{"compound": "Pt5Cr", "space_group": "Pm", "method": "vdW-DF-C09", "net spin moment [Bohr magnetons per atom]": 0.00}
{"compound": "Zn2MnSrBaAs2O2", "space_group": "I4mm", "system": "+1% biaxial strain parallel to (001)", "method": "r2SCAN meta-GGA", "electronic density of states near the Fermi level (within about 0.2 eV) [states/eV per atom]": 0.056, "spin polarization P close to the Fermi level [%]": 42.05, "largest local magnetic moment (spin contribution) [Bohr magnetons]": 4.356, "E_strained − E_unstrained [meV atom⁻¹]": 2.080, "average in-plane stress (tensile positive) [GPa]": 1.800}
{"compound": "lanthanum zirconate", "space_group": "Fd-3m", "system": "+1.2% biaxial strain parallel to (111)", "method": "DFT (PBEsol)", "calculated minimum direct energy gap [eV]": 3.864}
{"compound": "YBiC3N6", "space_group": "Cm", "method": "r2SCAN meta-GGA", "energy at which optical absorption first reaches 10 per micrometre [eV]": 2.870, "589 nm reflectivity [%]": 20.39, "589 nm refractive index": 2.647, "absorption index k at 589 nm": 0.000, "193 nm refractive index": 2.011, "absorption index k at 193 nm": 1.323}
{"compound": "pentavanadium octasulfide", "space_group": "C2/m", "system": "+1.5% biaxial strain parallel to (100)", "method": "r2SCAN meta-GGA", "calculated band-gap energy [eV]": 0.17}
{"compound": "cubic perovskite potassium manganese chloride", "system": "-3% biaxial strain parallel to (111)", "method": "r2SCAN meta-GGA", "net spin moment [Bohr magnetons per atom]": 0.00}
{"compound": "NiPt2Ti3Si3", "space_group": "Imm2", "method": "r2SCAN meta-GGA", "calculated band-gap energy [eV]": 0.96}
{"compound": "Rh7Au", "space_group": "Fm-3m", "system": "[110] axis strained uniaxially by -2.4%", "method": "DFT (PBEsol)", "volume per atom [Å³ per atom]": 13.8}
{"compound": "DySnO", "space_group": "P4/nmm", "method": "MACE-MPA-0 (machine-learned potential)", "remark": "not the ground state", "bulk elastic modulus [GPa]": 64}
{"compound": "MnFeGa", "space_group": "Pnma", "method": "DFT (PBEsol)", "formation enthalpy [eV/atom]": -0.07}
{"compound": "Fe6PtPdMn2", "space_group": "P4mm", "method": "DFT (PBEsol)", "remark": "doubtful", "D_calc [g/cm^3]": 10.56, "nearest-neighbor distance averaged over all atoms [Å]": 2.474, "a-axis lattice constant [Å]": 2.618, "c-axis length [Å]": 17.13, "⟨dNN⟩ (Mn site, 12-fold coordination) [Å]": 2.506}
{"compound": "Fe2CaLiF7", "space_group": "Imma", "method": "PBE+U", "largest local magnetic moment (spin contribution) [Bohr magnetons]": 3.790}